In2Al8P5Sb5 in Cm | MACE-MPA-0 (machine-learned potential) | V/N 26 Å³/atom